| compound | space group | functional | result |
|---|---|---|---|
| ordered In₀.₇₅Al₀.₂₅Sb | I4̄2m, tetragonal | r²SCAN+rVV10 | n(Sb 5p) per atom summed over filled states 3.5; occupied Sb 5p band centre relative to the VBM -2.54 eV |
| Ti₅BBi₃ | P6₃/mcm, hexagonal | r²SCAN | ω_p 1.80 eV; square root of the mean-square Fermi velocity 2.56 ×10⁵ m/s; ρ_0 × λ 40.2 ×10⁻¹⁶ Ω m²; ω_p,min 1.69 eV; max. plasma freq. 2.00 eV; resistivity scaling figure of merit ρλ for the best axis 32.2 ×10⁻¹⁶ Ω m² |
| Er₆Zn₂₃Ge (erbium zinc germanide) | Fm3̄m, cubic | r²SCAN | absorption cross section per unit volume of a small sphere in water from 400 to 700 nm 13 μm²/μm³; absorption cross section per unit volume of a small sphere in water from 700 to 1350 nm 4.6 μm²/μm³ |
| LaHfF₇ (lanthanum hafnium fluoride) | P2₁, monoclinic | r²SCAN | hole effective mass along the b axis 8.0 m0 |
| Cu-Ga-Sn compound Cu₆Ga₆Sn | Immm, orthorhombic | r²SCAN | n(Sn 5s) per atom summed over filled states 1.6; centre of gravity of the occupied Sn 5s states with respect to the Fermi energy -5.97 eV; n(Sn 5p) per atom summed over filled states 2.2; centre of gravity of the occupied Sn 5p states with respect to the Fermi energy -4.56 eV |
| Ag5AuF2 | I4/mmm | r²SCAN | V/N 15 A^3/atom |
| K₂HfTiO₅ (potassium hafnium titanium oxide) | Cmc2₁, orthorhombic | r²SCAN shifted to the HSE06 gap | threshold energy for direct absorption of 1 per micrometer 5.46 eV; theoretical energy difference ΔE (absorption onset minus band gap) 0.08 eV; threshold energy for direct absorption of 10 per micrometer 5.66 eV; α_direct at λ = 589 nm 0.00 per μm; η_max of an ideal 0.5 μm thick solar cell (direct transitions only) 0.0 % |
| Na₂LiScCl₆ (sodium lithium scandium chloride) | R3, rhombohedral | r²SCAN | mean atoms-in-molecules (AIM) basin volume for Na 9.5 Å^3; mean atoms-in-molecules (AIM) basin volume for Li 3.9 Å^3; mean atoms-in-molecules (AIM) basin volume for Sc 9.7 Å^3; mean atoms-in-molecules (AIM) basin volume for Cl 32.7 Å^3 |
| La-Ag-Zn compound LaAgZn | Pnma, orthorhombic | r²SCAN | average QTAIM charge of La 1.38 e; average QTAIM charge of Ag -0.96 e; average QTAIM charge of Zn -0.42 e |
| Pd-Al-Sn compound Pd₉Al₂Sn | P4/mmm, tetragonal | r²SCAN | absorption cross section per unit volume of a small sphere in water from 400 to 700 nm 13 μm²/μm³; absorption cross section per unit volume of a small sphere in water from 700 to 1350 nm 4.0 μm²/μm³ |
| Ti-Mn-Sn compound Ti₂Mn₂Sn | Cmmm, orthorhombic | r²SCAN | λ_dip (reflectance) 600 nm; reflectance at the dip 49 % |
| K₂TcN₃ (potassium technetium nitride) | Cmcm, orthorhombic | r²SCAN | ΔE_f -0.3 eV/atom |